Task: estimate the r2SCAN+rVV10 result for tetrakis(dimethylamido)hafnium adsorbed on a full inhibitor layer of trichloro(propyl)silane (bound by Si(nPr)Cl3 + H* → SiC3H7Cl2* + HCl; 2.5 per nm²) on OH-terminated amorphous HfO$_2$ (6.7 OH nm⁻²) (1.19 nm² of surface per supercell) (remark: one patch of a glass that a learned potential made).
Answer: closest N···H contact, N of the molecule to H of an inhibitor 2.42 angstrom, elevation of the precursor's Hf above the highest non-hydrogen atom of the undisturbed layer 0.7 angstrom and net Bader charge of the adsorbed molecule 0.02 e